{"compound": "hexagonal AgCu₆Ge", "space_group": "#187", "method": "SevenNet-l3i5 (machine-learned potential)", "G_VRH [GPa]": 30.54, "VRH Young's modulus [GPa]": 84.94, "C11 [GPa]": 169.3, "C12 [GPa]": 113.3, "C13 [GPa]": 103.2, "C33 [GPa]": 188.4}
{"compound": "Ni7Pd2", "space_group": "P-62m", "method": "PET-OMat-S (machine-learned potential)", "G_VRH [GPa]": 30.57, "VRH Young's modulus [GPa]": 86.86, "C11 [GPa]": 250.6, "C12 [GPa]": 193.8, "C13 [GPa]": 109.7, "C33 [GPa]": 317.3}
{"compound": "monoclinic CsHSb₂MoO₉", "space_group": "#14", "method": "PET-OMat-S (machine-learned potential)", "G_VRH [GPa]": 12.76, "VRH Young's modulus [GPa]": 33.18, "ν_VRH": 0.301, "longitudinal wave speed cL in a polycrystal [km s⁻¹]": 3.219, "aggregate shear-wave velocity VS [km s⁻¹]": 1.719, "Debye temperature from elastic constants [K]": 222.5}
{"compound": "tetragonal ordered In₀.₈Ga₀.₂P", "space_group": "#82", "method": "PET-OMat-S (machine-learned potential)", "G_VRH [GPa]": 34.10, "VRH Young's modulus [GPa]": 86.32, "C11 [GPa]": 99.43, "C12 [GPa]": 38.58, "C13 [GPa]": 46.43, "C33 [GPa]": 91.43}
{"compound": "monoclinic Lu₂Si₂Se₇", "space_group": "#12", "method": "MACE-MPA-0 (machine-learned potential)", "G_VRH [GPa]": 19.95, "VRH Young's modulus [GPa]": 52.23, "ν_VRH": 0.309, "longitudinal wave speed cL in a polycrystal [km s⁻¹]": 3.769, "aggregate shear-wave velocity VS [km s⁻¹]": 1.980, "Debye temperature from elastic constants [K]": 215.9}
{"compound": "tetragonal Mg₂NaAlSe₄", "space_group": "#121", "method": "DFT (PBEsol)", "G_VRH [GPa]": 11.37, "VRH Young's modulus [GPa]": 31.08, "C11 [GPa]": 65.74, "C12 [GPa]": 35.01, "C13 [GPa]": 37.27}
{"compound": "tetragonal ordered NaIn₀.₅Al₀.₅Se₂", "space_group": "#82", "method": "WC", "G_VRH [GPa]": 8.42, "VRH Young's modulus [GPa]": 22.67, "C11 [GPa]": 56.78, "C12 [GPa]": 22.41, "C13 [GPa]": 23.82}
{"compound": "trigonal ordered YIn₀.₅Ga₀.₅CO", "space_group": "#156", "method": "SevenNet-0+D3(BJ) (machine-learned potential)", "G_VRH [GPa]": 45.51, "VRH Young's modulus [GPa]": 124.1, "C11 [GPa]": 251.3, "C12 [GPa]": 119.9, "C13 [GPa]": 109.1, "C33 [GPa]": 194.2}
{"compound": "MgSnCSe", "space_group": "Amm2", "method": "MACE-MPA-0 (machine-learned potential)", "G_VRH [GPa]": 28.57, "VRH Young's modulus [GPa]": 75.46, "maximum zone-centre phonon frequency ω_max of the modelled cell [1/cm]": 562.6, "configurational energy (I212121 ordering taken as zero) [meV per atom]": 14.84, "ν_VRH": 0.321, "longitudinal wave speed cL in a polycrystal [km s⁻¹]": 4.821}
{"compound": "orthorhombic Fe₃CoPtNi₇", "space_group": "#47", "method": "EAM (force field)", "G_VRH [GPa]": 63.06, "VRH Young's modulus [GPa]": 168.1, "ν_VRH": 0.333, "longitudinal wave speed cL in a polycrystal [km s⁻¹]": 4.962, "aggregate shear-wave velocity VS [km s⁻¹]": 2.484, "Debye temperature from elastic constants [K]": 370.0}
{"compound": "HfTi2Mo2N5", "space_group": "R3m", "method": "SevenNet-l3i5 (machine-learned potential)", "G_VRH [GPa]": 38.87, "VRH Young's modulus [GPa]": 111.5, "C11 [GPa]": 347.3, "C12 [GPa]": 248.5, "C13 [GPa]": 246.7, "C33 [GPa]": 373.1}
{"compound": "tetragonal Nb₈Re", "space_group": "#139", "method": "MACE-MPA-0 (machine-learned potential)", "G_VRH [GPa]": 29.14, "VRH Young's modulus [GPa]": 83.38, "C11 [GPa]": 326.4, "C12 [GPa]": 139.2, "C13 [GPa]": 138.2, "C33 [GPa]": 321.5}
{"compound": "hexagonal RbYbSe₂", "space_group": "#194", "system": "lattice parameters set to KYbSe₂ values", "method": "r2SCAN meta-GGA", "remark": "4f levels left out", "G_VRH [GPa]": 29.68, "VRH Young's modulus [GPa]": 75.04, "C11 [GPa]": 88.03, "C12 [GPa]": 34.38, "C13 [GPa]": 35.41}
{"compound": "monoclinic MgSiAsP", "space_group": "#5", "system": "C2 ordering", "method": "SevenNet-0 (machine-learned potential)", "G_VRH [GPa]": 21.89, "VRH Young's modulus [GPa]": 58.98, "maximum zone-centre phonon frequency ω_max of the modelled cell [1/cm]": 428.6, "configurational energy (I212121 ordering taken as zero) [meV per atom]": 3.013, "ν_VRH": 0.347, "longitudinal wave speed cL in a polycrystal [km s⁻¹]": 5.673}
{"compound": "Mg3VRh4", "space_group": "R-3m", "method": "SevenNet-0 (machine-learned potential)", "G_VRH [GPa]": 47.40, "VRH Young's modulus [GPa]": 129.8, "C11 [GPa]": 236.7, "C12 [GPa]": 125.3, "C13 [GPa]": 119.9, "C33 [GPa]": 285.2}
{"compound": "tetragonal TiRu₂RhAl₂", "space_group": "#99", "method": "PET-OMat-S (machine-learned potential)", "G_VRH [GPa]": 99.91, "VRH Young's modulus [GPa]": 255.8, "C11 [GPa]": 334.2, "C12 [GPa]": 129.1, "C13 [GPa]": 117.6, "C33 [GPa]": 349.1}
{"compound": "TiSeO", "space_group": "P31", "method": "PET-MAD-S 1.6 (machine-learned potential)", "G_VRH [GPa]": 10.19, "VRH Young's modulus [GPa]": 24.72, "C11 [GPa]": 25.87, "C12 [GPa]": 8.39, "C13 [GPa]": 5.92, "C33 [GPa]": 37.82}
{"compound": "cubic BeHg₃S₄", "space_group": "#215", "method": "PET-MAD-S 1.6 (machine-learned potential)", "G_VRH [GPa]": 23.24, "VRH Young's modulus [GPa]": 62.19, "C11 [GPa]": 83.34, "C12 [GPa]": 54.42, "C44 [GPa]": 31.93, "ν_VRH": 0.338}
{"compound": "orthorhombic CsRbAuBr₄", "space_group": "#47", "method": "MACE-MPA-0 (machine-learned potential)", "G_VRH [GPa]": 4.09, "VRH Young's modulus [GPa]": 10.37, "ν_VRH": 0.268, "longitudinal wave speed cL in a polycrystal [km s⁻¹]": 1.792, "aggregate shear-wave velocity VS [km s⁻¹]": 1.008, "Debye temperature from elastic constants [K]": 95.06}
{"compound": "In4Al3P6Sb", "space_group": "R3m", "system": "on the lattice of In4Ga3P6Sb", "method": "r2SCAN meta-GGA", "G_VRH [GPa]": 37.75, "VRH Young's modulus [GPa]": 96.40, "C11 [GPa]": 128.8, "C12 [GPa]": 46.21, "C13 [GPa]": 39.11}
{"compound": "hexagonal La₂PtAs₂", "space_group": "#194", "method": "PET-OMAD-S (machine-learned potential)", "G_VRH [GPa]": 31.22, "VRH Young's modulus [GPa]": 83.68, "C11 [GPa]": 138.3, "C12 [GPa]": 85.90, "C13 [GPa]": 66.30, "C33 [GPa]": 96.44}
{"compound": "rhombohedral Hf₃NbC₂N₂", "space_group": "#160", "method": "PET-OMat-S (machine-learned potential)", "G_VRH [GPa]": 156.7, "VRH Young's modulus [GPa]": 388.1, "C11 [GPa]": 449.4, "C12 [GPa]": 135.2, "C13 [GPa]": 159.6, "C33 [GPa]": 418.6}
{"compound": "trigonal ordered In₀.₂₅Ga₀.₇₅As₀.₇₅Sb₀.₂₅", "space_group": "#156", "method": "BEEF-vdW", "G_VRH [GPa]": 28.63, "VRH Young's modulus [GPa]": 71.80, "C11 [GPa]": 88.18, "C12 [GPa]": 33.89, "C13 [GPa]": 20.90, "C33 [GPa]": 110.5}
{"compound": "orthorhombic K₂CuAgHf₂O₆", "space_group": "#38", "method": "SevenNet-0 (machine-learned potential)", "G_VRH [GPa]": 26.87, "VRH Young's modulus [GPa]": 68.64, "ν_VRH": 0.277, "longitudinal wave speed cL in a polycrystal [km s⁻¹]": 3.879, "aggregate shear-wave velocity VS [km s⁻¹]": 2.153, "Debye temperature from elastic constants [K]": 278.9}
{"compound": "tetragonal BaSnCl₄", "space_group": "#123", "method": "PET-MAD-S 1.6 (machine-learned potential)", "G_VRH [GPa]": 11.17, "VRH Young's modulus [GPa]": 30.54, "C11 [GPa]": 55.39, "C12 [GPa]": 34.25, "C13 [GPa]": 24.05, "C33 [GPa]": 68.63}
{"compound": "MnPd3PtNi3", "space_group": "P-4m2", "method": "PET-OMat-S (machine-learned potential)", "G_VRH [GPa]": 62.52, "VRH Young's modulus [GPa]": 166.8, "C11 [GPa]": 217.5, "C12 [GPa]": 154.3, "C13 [GPa]": 138.4, "C33 [GPa]": 213.2}
{"compound": "monoclinic Li₃NbO₄ (lithium orthoniobate)", "space_group": "#13", "method": "PET-OMAD-S (machine-learned potential)", "G_VRH [GPa]": 54.76, "VRH Young's modulus [GPa]": 137.2, "ν_VRH": 0.253, "longitudinal wave speed cL in a polycrystal [km s⁻¹]": 6.438, "aggregate shear-wave velocity VS [km s⁻¹]": 3.701, "Debye temperature from elastic constants [K]": 583.4}
{"compound": "hexagonal LuIrAl", "space_group": "#189", "method": "SevenNet-l3i5 (machine-learned potential)", "remark": "doubtful: it relaxed to a cell whose proportions differ from the given one's by over 8%", "G_VRH [GPa]": 22.06, "VRH Young's modulus [GPa]": 62.89, "C11 [GPa]": 161.0, "C12 [GPa]": 122.8, "C13 [GPa]": 130.2, "C33 [GPa]": 177.9}
{"compound": "Pb3ZnSe2Te2", "space_group": "Pmm2", "method": "DFT (PBEsol)", "G_VRH [GPa]": 20.94, "VRH Young's modulus [GPa]": 53.02, "ν_VRH": 0.266, "longitudinal wave speed cL in a polycrystal [km s⁻¹]": 2.921, "aggregate shear-wave velocity VS [km s⁻¹]": 1.649}
{"compound": "Li2N2C2SO", "space_group": "Pm", "method": "rev-vdW-DF2", "G_VRH [GPa]": 10.51, "VRH Young's modulus [GPa]": 27.13, "ν_VRH": 0.291, "longitudinal wave speed cL in a polycrystal [km s⁻¹]": 4.756, "aggregate shear-wave velocity VS [km s⁻¹]": 2.583}
{"compound": "triclinic MnTiF₆ (manganese hexafluorotitanate)", "space_group": "#2", "method": "DFT (PBEsol)", "G_VRH [GPa]": 19.27, "VRH Young's modulus [GPa]": 37.10, "largest atomic spin magnetic moment [μ_B]": 4.285, "ν_VRH": -0.037, "longitudinal wave speed cL in a polycrystal [km s⁻¹]": 3.467, "aggregate shear-wave velocity VS [km s⁻¹]": 2.495}
{"compound": "trigonal FeCo₉Pd₂", "space_group": "#156", "system": "lattice parameters set to FeCo₉Ni₂ values", "method": "EAM (force field)", "G_VRH [GPa]": 68.40, "VRH Young's modulus [GPa]": 187.3, "C11 [GPa]": 338.3, "C12 [GPa]": 222.3, "C13 [GPa]": 156.4, "C33 [GPa]": 395.8}